PET-OMAD-S (machine-learned potential) run on CuSn₂As₃ [Cc] finished: volume = 25 Å3/atom
TASK run on Ga₂BPAs₂ [Imm2] finished: electron effective mass m* = 0.29 m_e